DFT results

r2SCAN gives monoclinic Ti₂SrO₅ [C2] an electron density-of-states effective mass of 1.2 m₀, an effective density of states at the conduction band edge at 300 K of 3.3e+19 per cm³, an energy distance from the lowest conduction band to the next of 0.16 eV, an effective mass (holes) of 4.8 m₀, a valence-band density-of-states effective mass of 6.8 m₀ and a N_v at 300 K of 4.4e+20 per cm³. r2SCAN+U predicts that orthorhombic dicalcium manganate [Cmce] has an electron density-of-states effective mass of 1.6 m₀, an effective density of states at the conduction band edge at 300 K of 5.1e+19 per cm³, an energy separation to the next conduction band of the same spin of 1.07 eV, an effective mass (holes) of 2.2 m₀, a valence-band density-of-states effective mass of 3.0 m₀ and a N_v at 300 K of 1.3e+20 per cm³.